Calculated properties

Task: estimate the LDA result for BaSrRu2O6 (P4/mmm) (-4.5% biaxial strain in the (001) plane, other dimensions held) (remark: doubtful).
Answer: largest local spin magnetic moment μ_spin 0.000 μ_B

Q: What does PET-OMat-S (machine-learned potential) give for PbWSe4 (P2/m) (remark: doubtful: it includes the strain energy of another functional's geometry)?
A: The E_form is -0.21 eV/atom.

Task: estimate the optB88-vdW result for WSTe (R3m) (-0.5% biaxial strain in the (0001) plane).
Answer: atomic volume 22.1 Å^3/atom

Task: estimate the LDA result for 1T-HfS2 (P-3m1).
Answer: atomic volume 20.7 Å^3/atom

Q: What does PBEsol give for LaSbSc2O6 (R32)?
A: The E_form is -2.95 eV/atom.

Task: estimate the rigid-ion Morse (force field) result for orthorhombic barium metatitanate (+2.4% biaxial strain in the (001) plane, other dimensions held) (remark: doubtful).
Answer: E_strain 17.23 meV per atom and average in-plane normal stress (+ tensile, − compressive) 8.447 GPa

Q: What does MACE-MPA-0+D3(BJ) (machine-learned potential) give for SiCl3 (C2/m) (remark: without LO-TO splitting)?
A: The highest phonon wavenumber at q = 0 (without LO–TO splitting) is 602 cm^-1.

Task: estimate the PBE result for BaMnGe2 (I4/mmm).
Answer: calculated bandgap energy 0.00 eV

Q: What does PBE give for Rb2AgBiCl6 (rubidium silver bismuth chloride) (P4/mmm)?
A: The unit-cell edge length a is 5.420 Å, the c is 11.40 Å, the theoretical density is 3.473 g cm⁻³ and the average nearest-neighbour interatomic distance is 2.847 Å.

Task: estimate the PBEsol result for Ba2ZrTiO6 (Fm-3m) (+0.5% uniaxial strain along [001]).
Answer: E_strain 0.237 meV per atom and σ (uniaxial, tension positive) 1.335 GPa

Q: What does MACE-MPA-0 (machine-learned potential) give for PbCaZr2O6 (Cmmm) (remark: without LO-TO splitting)?
A: The highest phonon wavenumber at q = 0 (without LO–TO splitting) is 706 cm^-1.

Task: estimate the PBE+D3(BJ) result for Nb2WMoS8 (Pmm2) (+1% uniaxial strain along [100]) (remark: doubtful).
Answer: electronic density of states near the Fermi level (within about 0.4 eV) 0.441 states/eV per atom

Task: estimate the PBEsol result for ScAlN2 (P4/mmm) (-1% uniaxial strain along [100]).
Answer: atomic volume 9.9 Å^3/atom

Task: estimate the PW91 result for HfZrN2 (P4/mmm) (P4/mmm order with 67% unlike pairs).
Answer: calculated bandgap energy 0.00 eV

Task: estimate the HSE06 result for SMoO6 (P4212).
Answer: calculated bandgap energy 1.13 eV

Q: What does GFN1-xTB (tight binding) give for Si2GeSn (R3m) (-2.4% biaxial strain in the (0001) plane)?
A: The atomic volume is 23.8 Å^3/atom.